First-principles data

Task: estimate the transition-state theory on r2SCAN+rVV10 with PBEsol's prefactor result for a single nickel adatom at the B-type step edge, with its triangular microfacet, on hafnium (0001) (remark: this method missed its lab check on barriers; the slab's magnetism may be an artefact).
Answer: edge-diffusion jump rate per path along the base of the step at 25 °C 3.1e+09 s⁻¹, edge-diffusion jump rate per path along the base of the step at 100 °C 1.1e+10 s⁻¹ and edge-diffusion jump rate per path along the base of the step at 250 °C 4.9e+10 s⁻¹

Task: estimate the transition-state theory on r2SCAN+rVV10 result for a single zinc adatom at an A-type step, with its square microfacet, on Au(111) (remark: this method missed its lab check on barriers).
Answer: edge-diffusion jump rate per path along the base of the step at 25 °C 3800 s⁻¹, edge-diffusion jump rate per path along the base of the step at 100 °C 260000 s⁻¹, edge-diffusion jump rate per path along the base of the step at 250 °C 3.1e+07 s⁻¹ and edge-diffusion jump rate per path along the base of the step at 400 °C 4.4e+08 s⁻¹

Q: What does transition-state theory on r2SCAN+rVV10 give for a single molybdenum adatom at an A-type step, with its square microfacet, on Al(111) (remark: this method missed its lab check on barriers; the adatom is metastable, as it's lower once it enters or rearranges the surface)?
A: The edge-diffusion jump rate per path along the base of the step at 25 °C is 110 s⁻¹, the edge-diffusion jump rate per path along the base of the step at 100 °C is 15000 s⁻¹, the edge-diffusion jump rate per path along the base of the step at 250 °C is 4.2e+06 s⁻¹ and the edge-diffusion jump rate per path along the base of the step at 400 °C is 9.6e+07 s⁻¹.

Task: estimate the transition-state theory on r2SCAN+rVV10 result for Ag adatom at a close-packed Pt(100) step (remark: this method missed its lab check on barriers; the program warned about an electronic state).
Answer: edge-diffusion jump rate per path along the base of the step at 25 °C 4.4e+06 s⁻¹, edge-diffusion jump rate per path along the base of the step at 100 °C 6.5e+07 s⁻¹, edge-diffusion jump rate per path along the base of the step at 250 °C 1.4e+09 s⁻¹ and edge-diffusion jump rate per path along the base of the step at 400 °C 7.7e+09 s⁻¹

Task: estimate the transition-state theory on r2SCAN+rVV10 with PBEsol's prefactor result for a single platinum adatom at the B-type step edge, with its triangular microfacet, on ruthenium (0001) (remark: this method missed its lab check on barriers; the slab's magnetism may be an artefact).
Answer: edge-diffusion jump rate per path along the base of the step at 25 °C 1.6 s⁻¹, edge-diffusion jump rate per path along the base of the step at 100 °C 400 s⁻¹, edge-diffusion jump rate per path along the base of the step at 250 °C 210000 s⁻¹ and edge-diffusion jump rate per path along the base of the step at 400 °C 6.7e+06 s⁻¹

Task: estimate the transition-state theory on r2SCAN+rVV10 with PBEsol's prefactor result for Co adatom at a close-packed Rh(100) step (remark: this method missed its lab check on barriers; the program warned about an electronic state; the slab's magnetism may be an artefact).
Answer: edge-diffusion jump rate per path along the base of the step at 25 °C 490 s⁻¹, edge-diffusion jump rate per path along the base of the step at 100 °C 54000 s⁻¹, edge-diffusion jump rate per path along the base of the step at 250 °C 1.2e+07 s⁻¹ and edge-diffusion jump rate per path along the base of the step at 400 °C 2.3e+08 s⁻¹

Q: What does transition-state theory on r2SCAN+rVV10 give for a single antimony adatom at the B-type step edge, with its triangular microfacet, on copper (111) (remark: this method missed its lab check on barriers)?
A: The edge-diffusion jump rate per path along the base of the step at 25 °C is 530000 s⁻¹, the edge-diffusion jump rate per path along the base of the step at 100 °C is 1.1e+07 s⁻¹, the edge-diffusion jump rate per path along the base of the step at 250 °C is 3.4e+08 s⁻¹ and the edge-diffusion jump rate per path along the base of the step at 400 °C is 2.2e+09 s⁻¹.

Q: What does transition-state theory on PBEsol with r2SCAN+rVV10's prefactor give for a single manganese adatom at an A-type step, with its square microfacet, on Os(0001) (remark: the same calculation in r2SCAN+rVV10 missed its lab check on barriers)?
A: The edge-diffusion jump rate per path along the base of the step at 25 °C is 0.86 s⁻¹, the edge-diffusion jump rate per path along the base of the step at 100 °C is 310 s⁻¹, the edge-diffusion jump rate per path along the base of the step at 250 °C is 260000 s⁻¹ and the edge-diffusion jump rate per path along the base of the step at 400 °C is 1.1e+07 s⁻¹.

Task: estimate the transition-state theory on r2SCAN+rVV10 result for a single Co adatom at an A step (with a square microfacet) of Ir(111) (remark: this method missed its lab check on barriers).
Answer: edge-diffusion jump rate per path along the base of the step at 25 °C 0.18 s⁻¹, edge-diffusion jump rate per path along the base of the step at 100 °C 98 s⁻¹, edge-diffusion jump rate per path along the base of the step at 250 °C 130000 s⁻¹ and edge-diffusion jump rate per path along the base of the step at 400 °C 7.1e+06 s⁻¹

Q: What does transition-state theory on r2SCAN+rVV10 give for a single Mg adatom at an A step (with a square microfacet) of Re(0001) (remark: this method missed its lab check on barriers)?
A: The edge-diffusion jump rate per path along the base of the step at 25 °C is 1.2e+08 s⁻¹, the edge-diffusion jump rate per path along the base of the step at 100 °C is 1e+09 s⁻¹, the edge-diffusion jump rate per path along the base of the step at 250 °C is 1.1e+10 s⁻¹ and the edge-diffusion jump rate per path along the base of the step at 400 °C is 4.4e+10 s⁻¹.